First-principles data

Compound	System	Method	Remark	Result
amorphous HfO2 with 6.7 OH per nm²	reaction O-H* + Ge2H6 → O-GeH3* + GeH4, 1.19 nm² cell	ωB97M-V//r²SCAN+rVV10	r2SCAN+rVV10 missed its lab check on barriers; a higher saddle may lie on the way; an approximate top, which may be no true saddle; one patch of a glass that a learned potential made	activation barrier (from the adsorbed state) 1.10 eV; transition-state energy (relative to the separated reactants) 0.41 eV
bare TiN(100)	reaction C4H7O* + H2O → butanal + OH* at a full inhibitor layer of butanal (bound by butanal → C4H7O* + ½ H2; 5.6 per nm²), 1.78 nm² cell	optB88-vdW//r²SCAN+rVV10	r2SCAN+rVV10 missed its lab check on layers' densities and losses; includes a rearrangement of the surface	activation barrier (from the adsorbed state) 0.71 eV
(101) surface of α-cristobalite SiO2 with an areal chlorine density of 4.9 nm⁻²	reaction Cl* + RuO4 → RuO4Cl* (bound by one of its O in the place of that Cl), supercell area of 1.63 nm²	ωB97M-V//r²SCAN+rVV10	r2SCAN+rVV10 missed its lab check on barriers	activation barrier (from the adsorbed state) 1.54 eV; transition-state energy (relative to the separated reactants) 1.14 eV
Si(110) at 1 ML H coverage (one H on every top-layer Si)	reaction Si-H* + MoO2Cl2 → Si-MoO2Cl* + HCl, supercell area of 1.25 nm²	r²SCAN+rVV10	this method missed its lab check on barriers; a higher saddle may lie on the way; a spin crossing wasn't calculated; an unconfirmed saddle	activation barrier (from the adsorbed state) 1.72 eV; transition-state energy (relative to the separated reactants) 1.37 eV